DFT results

[GGA-PBEsol] Zr3MoC2N2 (Cm), (010) surface, 8.0 Å film: density of electronic states g(E) within roughly 0.2 eV on either side of the Fermi level = 0.435 states/eV per atom
[r²SCAN] Ag₄SnSe₅, (001)-oriented film, ≈8-Å-thick layer: density of electronic states g(E) within roughly 0.2 eV on either side of the Fermi level = 0.524 states/eV per atom
[DFT-LDA] HgSb2 (I41/amd) (remark: doubtful): density of electronic states g(E) within roughly 0.2 eV on either side of the Fermi level = 0.414 states/eV per atom
[DFT-LDA] HfAuAl (P6₃/mmc), (11-20) surface, 6.7 Å thin film: density of electronic states g(E) within roughly 0.2 eV on either side of the Fermi level = 0.924 states/eV per atom
[GGA-PBEsol] Cd4HgO5 (I4/m), (001) surface, 7.1 Å film (remark: doubtful: the average over energy may be far from the value at the Fermi level itself, and can even change the other way): density of electronic states g(E) within roughly 0.2 eV on either side of the Fermi level = 0.262 states/eV per atom
[GGA-PBEsol] Nb2IrAl3, (10-10) film, about 9 Å thick (on the ordered crystal's own axes): density of electronic states g(E) within roughly 0.2 eV on either side of the Fermi level = 0.504 states/eV per atom
[DFT-LDA] WVS4 (Pmma), sheet, 2 layers: density of electronic states g(E) within roughly 0.2 eV on either side of the Fermi level = 0.504 states/eV per atom
[mTASK] Cu3Au-type TiPt₃, (311) surface, 7.1 Å thin film: density of electronic states g(E) within roughly 0.2 eV on either side of the Fermi level = 0.571 states/eV per atom
[r²SCAN] Nb₅Ga₃, (101)-oriented film, about 11 Å thick, with tantalum in place of the outermost niobium: density of electronic states g(E) within roughly 0.2 eV on either side of the Fermi level = 0.814 states/eV per atom
[GGA-PBEsol] Sc4PdIn3 (P4/mmm), (110) surface, 11.6 Å film: density of electronic states g(E) within roughly 0.2 eV on either side of the Fermi level = 0.841 states/eV per atom
[DFT-LDA] Ti₄CoBi₂ (I4/mcm), (101) surface, 10.9 Å thin film: density of electronic states g(E) within roughly 0.2 eV on either side of the Fermi level = 1.159 states/eV per atom
[r²SCAN] Sc3Ag2Ga4 (C2/m), (110) surface, 11.8 Å film: density of electronic states g(E) within roughly 0.2 eV on either side of the Fermi level = 0.456 states/eV per atom
[HSE] Pd4NiIn5 (P4/mmm), (110) surface, 6.8 Å film: density of electronic states g(E) within roughly 0.2 eV on either side of the Fermi level = 0.383 states/eV per atom
[TM] Sr3ZnIn (Cmcm), (001) surface, 8.5 Å film: density of electronic states g(E) within roughly 0.2 eV on either side of the Fermi level = 0.845 states/eV per atom
[HSE] MgYAl (P-62m), (10-10) surface, 19.0 Å film: density of electronic states g(E) within roughly 0.2 eV on either side of the Fermi level = 0.433 states/eV per atom
[SG4] Ba₂InO₄ (I4/mmm), (001) surface, 13.2 Å thin film: density of electronic states g(E) within roughly 0.2 eV on either side of the Fermi level = 1.344 states/eV per atom